Simulation summary

Formula  Case  Method  Remark  Shortest distance from the molecule's Cl to the surface's Ru [Å]  Shortest distance from the molecule's Mo to the surface's Ru [Å]  Height of the precursor's Mo above the undisturbed layer's top heavy atom [Å]  Net Bader charge of the adsorbed molecule [e]
bare ruthenium(0001)  MoCl5 adsorbed on a full inhibitor layer of ethanol (bound by EtOH → C2H5O* + ½ H2; 5.7 per nm²), less one molecule per cell,, in-plane cell area 1.57 nm²  r²SCAN+rVV10  the inhibitors move aside, over an unknown barrier  2.38  2.41  -1.8  -1.22